With DFT (PBEsol), we obtain for a S atom occupying a Se lattice site in tetragonal Ag2Ba2SeTeF2 (P4mm, No. 99) (1 in 4) a substitutional energy of 0.02 eV.
Calculations on orthorhombic ordered LaCu2As1.5P0.5 (Amm2, No. 38) with DFT (PBEsol) yield a density of states within about 0.4 eV of the Fermi energy of 0.361 states/eV per atom and an alloy formation enthalpy from the I4/mmm parent compounds LaCu2P2 and LaCu2As2 of -0.087 meV atom⁻¹.
Calculations on orthorhombic Bi2SeSCl2 (Pmc2_1, No. 26) with r²SCAN+D4 yield a direction-averaged hole mass m_h (harmonic mean) of 1.586 m_0.
Calculations on orthorhombic Ta2MgSe4 (Pnnm, No. 58) with MS2 yield an electron effective mass m* of 0.54 m_0.
With r2SCAN meta-GGA, we obtain for Si substituting for Ge (next to 1 Ge and 4 Rh) in Y2IrRh3Ge4 (C222) (1 in 12) a lattice parameter a of 5.811 Å, a lattice parameter b of 5.813 Å, a lattice constant c of 10.27 Å, a ⟨d⟩ from the doped site to its 5 NNs of 2.387 Å and a change in average atomic volume of -0.557 %.
Calculations on tetragonal Ga3PdSc4 (P4/mmm, No. 123) with HSE06 hybrid DFT yield a density of states within about 0.2 eV of the Fermi energy of 0.315 states/eV per atom.
With DFT-LDA, we obtain for Mg4Rh5Zn (P4/mmm) a density of states within about 0.4 eV of the Fermi energy of 0.831 states/eV per atom.
Calculations on the cubic CuBaAs(001) surface (P2_13, No. 198) (9.9 Å film) with AM05 yield a CBM depth below vacuum of 1.56 eV.
Calculations on the (11-20) surface of Sr2PdGa3 (P-6m2) (4.3 Å film) with r2SCAN meta-GGA yield a surface energy γ of 0.87 J m⁻².
With r2SCAN meta-GGA, we obtain for a N atom occupying an O lattice site (2-fold site) in trigonal V5Ba5O14 (P-3m1, No. 164) (1 in 14) a density of states within about 0.4 eV of the Fermi energy of 0.237 states/eV per atom, a spin polarisation of the electronic states near the Fermi level of 97.80 %, a total spin magnetic moment of the cell of 6 μ_B and a highest spin magnetic moment among all atomic sites of 1.766 μ_B.
Calculations on the (100) surface of Ni4Cu3Zn (I4/mmm) (9.9 Å film) with HISS (remark: doubtful: the cells may be in different spin or electronic states, so their differences needn't come from the stated change) yield a work function Φ of 4.85 eV.
Calculations on N substituting for O in a sheet of SnO (25% N) with r2SCAN meta-GGA yield a thickness between the outermost atoms of 2.201 Å, a ⟨d⟩ from the doped site to its 4 NNs of 2.187 Å and a relative change in area per atom of 4.010 %.
With HSE06 hybrid DFT, we obtain for monoclinic AlGe13C2 (Cm, No. 8) (close pair) (remark: doubtful: it includes the strain energy of another functional's geometry) a pair interaction energy (negative = attractive) of 0.751 eV.
Calculations on the monoclinic BiSnCuTe3(010) surface (P2_1/m, No. 11) (4.2 Å film) with sX-LDA yield a calculated band gap of 1.19 eV.
Calculations on a Cu atom occupying an Ag lattice site in monoclinic Ga9Ag2Mg3 (C2/m, No. 12) (1 in 4) with DFT (PBEsol) yield a substitutional energy of -0.10 eV.
Calculations on a neutral K vacancy (6-fold site) in triclinic SnK2Se3 (P-1, No. 2) (36-atom cell, from the pure elements) with SevenNet-0 (machine-learned potential) yield a formation energy of 2.59 eV.